formula	method	remark	result
protolytic elimination of CH4 from SiCl(CH3)(NH2)2 + NH3 to form SiCl(NH2)3 in the gas phase	r2SCAN-D4//ωB97X-D3(BJ)	the same calculation in ωB97M-V missed its lab check on activation energies	ΔH‡(298 K) relative to separated reactants on the singlet surface 140.8 kJ mol⁻¹
the gas-phase ligand exchange SiH2Br2 + SiH4 → SiH3Br + SiH3Br	PBE0-D3(BJ)//ωB97X-D3(BJ)	not checked against measurements	ΔH‡(298 K) relative to separated reactants on the singlet surface 153.8 kJ mol⁻¹
oxidative addition Pt(CH3)2(CO)2(g) + CH3OH(g) → PtH(CH3O)(CH3)2(CO)2(g)	PW6B95-D3(BJ)//ωB97X-D3(BJ)	the same calculation in ωB97M-V missed its lab check on activation energies	ΔH‡(298 K) relative to separated reactants on the singlet surface 281.4 kJ mol⁻¹
metathesis reaction GeCl4 + BBr3 → GeBrCl3 + BBr2Cl in the gas phase	PW6B95-D3(BJ)//ωB97X-D3(BJ)	not checked against measurements	ΔH‡(298 K) relative to separated reactants on the singlet surface 97.6 kJ mol⁻¹
abstraction reaction SiCl(CH3)3 + CH3 → SiCl(CH2)(CH3)2 + CH4 in the gas phase	r2SCAN-D4//ωB97X-D3(BJ)	the same calculation in ωB97M-V missed its lab check on activation energies	activation enthalpy ΔH‡ at 298 K for the doublet pathway from isolated reactants 36.8 kJ mol⁻¹
the gas-phase oxidative addition IrCl(CO)3 + SiH2Cl2 → IrH(SiHCl2)Cl(CO)3	PW6B95-D3(BJ)//ωB97X-D3(BJ)	the same calculation in ωB97M-V missed its lab check on activation energies	ΔH‡(298 K) relative to separated reactants on the singlet surface 20.1 kJ mol⁻¹
gas-phase abstraction Ti(CH3CH(CH3)O)4 + OH → Ti(CH3CH(CH2)O)(CH3CH(CH3)O)3 + H2O	r2SCAN-D4//ωB97X-D3(BJ)	the same calculation in ωB97M-V missed its lab check on activation energies	activation enthalpy ΔH‡ at 298 K for the doublet pathway from isolated reactants -49.1 kJ mol⁻¹
the gas-phase protolysis W(CH3O)Cl4 + CH3OH → W(CH3O)2Cl3 + HCl	ωB97M-V//ωB97X-D3(BJ)	this method missed its lab check on activation energies; strong spin-orbit coupling is left out	activation enthalpy ΔH‡ at 298 K for the doublet pathway from isolated reactants -23.2 kJ mol⁻¹